Calculated properties

aqueous conversion of [Ce(C2H3O3)(H2O)7]²⁺ (dodecahedral, doublet, ligand bound by 1 carboxyl O, protonated at alcohol O) to [Ce(C2H3O3)(H2O)8]²⁺ (capped square antiprismatic, doublet, ligand bound by 1 carboxyl O, protonated at alcohol O), balanced by liquid water; ligand, in any protonation state: glycolate; PBE0-D3(BJ)/SMD//B3LYP-D4 with no outer waters (remark: not checked against measurements); standard Gibbs energy change at 25 °C: 18.8 kJ mol⁻¹
amorphous In-Ga-Zn oxide (In:Ga:Zn = 1:2:1), In atom (with a share of the trapped electrons; neighbours O at 2.11, 2.11 and 2.24 Å; nearest metal In at 2.91 Å; 3.6 Å from the defect) at an O vacancy holding one H (charge -1; as H on metal; the missing O was bonded to 1 In and 2 Ga; nearest metals Ga at 1.9 Å, Ga at 1.9 Å, Zn at 3.0 Å, Ga at 3.1 Å and Ga at 3.2 Å); DFT (r2SCAN) (remark: such values missed their lab check, which had only other elements; a learned potential made the glass; it may ionize in a larger cell; metals trap two of the electrons, and in HSE06 such forms are almost never as stable as charge +1; includes a lasting rearrangement of the glass); ¹¹⁵In quadrupolar coupling constant C_Q: -324 MHz; EFG asymmetry parameter η: 0.79
zirconium trialuminide [I4/mmm], Vac_Al-Cᵢ associate, vacancy on the 4d Al site, in a hole beside the vacant site, D023 structure; PBEsol + defect scattering theory (remark: not checked against measurements); average residual resistivity per at.% over crystal directions, dilute limit: 25.3 μΩ cm per at.%
formation of Si(OH)₃(CH₃) and SiF(OH)₃ from HF and Si(OH)₃(CH₂Si(OH)₃) in an aqueous medium, pure water as a continuum only, non-dissociated solutes at 1 mol/L; LC-ωPBE-D3(BJ)/SMD//B3LYP-D4 (remark: checked against only a few measurements; the continuum hydrates HF too weakly); change in Gibbs energy on reaction at 25 °C: -119.7 kJ mol⁻¹
layered hexagonal AlN alloyed with Zn and Zr (16.7% and 16.7% of the cation sublattice, respectively), flat layers imposed, epitaxial constraint: wurtzite-phase (0001), biaxial strain +3%, single quasirandom configuration, Al₃₂Zn₈Zr₈N₄₈; r²SCAN+rVV10 (remark: not checked against measurements); cell parameter a: 3.317 angstrom; c-axis lattice parameter: 4.471 angstrom
bare Mo(110), B atom (in B2H5; bonded to 3 H and B, and to 3 Mo of the surface) of the adsorbed product of the step B2H6 → H* + B2H5* (B2H6 dissociates at its B-H bond), coverage 0.89 per nm²; RPBE ΔSCF on r²SCAN+rVV10 geometries (remark: not checked against measurements; the product may have lower forms); B 1s binding energy shift with respect to B bound to 4 H and another B in gaseous B₂H₆ (adsorbate-free surface's work function added): -2.81 eV
fluorinated bixbyite In2O3(111), with 3.4 F per nm², ligand transfer F* + AlH(CH3)2 → H* + AlF(CH3)2, which hands H to a top In atom (originally bonded to 3 O and 3 F), 1.78 nm² cell; rev-vdW-DF2//r²SCAN+rVV10 (remark: r2SCAN+rVV10 missed its lab check on barriers; a higher saddle may lie on the way; a lower path may exist; the barrier may be largely the molecule's release from another site; the reagent may bind far more strongly at the surface's O); activation energy from the adsorbed state: 1.05 eV; maximum energy climb along the path through desorption, from any state to a later one: 1.70 eV
trimolybdenum silicide [Pm-3n], vacancy-mediated migration of Be, Mo-site substitutional–vacancy pair, vacancy also on the Mo site; DFT (r2SCAN) (remark: this method missed its lab check; an upper bound); activation energy for diffusion with a frozen-in vacancy concentration: 1.46 eV